Simulation summary

CaPtH4 (Immm), (100) facet, 9.6 Å thick film by DFT-HSE06 => calculated E_g (direct) 2.353 eV
Ti2FeIr (Fm-3m) by DFT-PBEsol => unit-cell parameter a 6.032 Å